With DFT-HSE06, we obtain for O hopping along Si²⁺-O-Si⁴⁺ at a Si(001)/SiO2 interface, model B (across 16: Si-O-Si 145°) an E_f (relative to the atom in c-Si) of 4.40 eV, an energy difference for the hop (final minus initial) of 0.000 eV and a diffusion barrier of 0.85 eV.